First-principles data

| crystal | symmetry | system | observed | functional | remark | result |
|---|---|---|---|---|---|---|
| ScZn2 | P6/mmm | (11-20) surface, 10.7 Å film | - | r2SCAN | - | average nearest-neighbor distance ⟨d$_{NN}$⟩ 2.628 angstrom; distance between the top and bottom atomic planes of the slab 8.691 angstrom; min. internuclear distance 2.446 angstrom |
| B2 uranium monoarsenide | - | - | UAs (Fm-3m): band gap 0 eV (a metal, no gap) | r2SCAN | - | calculated energy gap 0.00 eV |
| Ba3SnN | P63/mmc | (11-20) surface, 7.6 Å film | - | vdW-DF3-opt2 | - | vacuum work function 2.56 eV |
| VWCr2 | Fm-3m | - | - | revTPSS | - | density of states N(E) averaged over approximately E$_F$ ± 0.4 eV 0.607 states/eV per atom |
| Be$_{12}$Pd | #139 | - | - | PBEsol | - | density of states N(E) averaged over approximately E$_F$ ± 0.4 eV 0.159 states/eV per atom |
| AtCuO$_2$Sr$_2$ | #166 | - | - | DD-RSH-CAM | - | calculated widest gap in the density of states around E$_F$ 4.204 eV; calculated highest occupied to lowest unoccupied eigenvalue gap 4.204 eV |
| AsGa$_2$In$_2$P$_3$ | #1 | cadmium substituting for gallium (site 3 of 4), 1 in 8 | - | HSE06 | - | calculated widest gap in the density of states around E$_F$ 1.199 eV; calculated highest occupied to lowest unoccupied eigenvalue gap 0.000 eV |
| covellite cupric sulfide | #194 | neutral copper vacancy (4-fold site), 36-atom cell | - | r2SCAN | - | average outward breathing displacement of the defect's nearest neighbours 0.029 angstrom; maximum atomic displacement in the host lattice 0.096 angstrom |
| Au$_5$InPdSb | #38 | - | - | r2SCAN | - | bulk modulus K 118 GPa |
| O$_6$Si$_2$Zr | #15 | sulfur substituting for oxygen (site 3 of 3), 1 in 24 | - | HSE06 | - | a 10.07 angstrom; lattice parameter b 9.112 angstrom; lattice constant c 5.496 angstrom; average nearest-neighbor distance at the 2-coordinate dopant site 2.083 angstrom; ΔV/V (per-atom volumes) 2.732 % |
| CoGeZr$_2$(001) slab | #11 | 13.7 Å film | - | r2SCAN | - | vacuum work function 2.85 eV |
| BaBi2O4 | R-3m | - | - | r2SCAN+D3(BJ) | - | ΔE$_f$ -1.77 eV atom⁻¹ |
| FeLa$_2$O$_6$Zn | #148 | neutral iron-on-lanthanum antisite, 40-atom cell | - | r2SCAN+rVV10 | doubtful: the cells may differ in a second way, such as a distortion that only some of them made, so their differences needn't come from the stated change | density of states N(E) averaged over approximately E$_F$ ± 0.4 eV 0.120 states/eV per atom; spin polarization ratio near the Fermi energy 81.50 % |
| lutetium scandium oxide(100) slab | #62 | 8.4 Å film | - | PBEsol | - | calculated energy gap 3.12 eV |
| HgO$_3$Zn$_2$ | #43 | gallium substituting for zinc (site 1 of 3), 1 in 8 | - | HSE06 | doubtful | calculated widest gap in the density of states around E$_F$ 0.517 eV |
| CdNaS$_3$Sb | #15 | - | - | HSE06 | - | calculated energy gap 2.61 eV |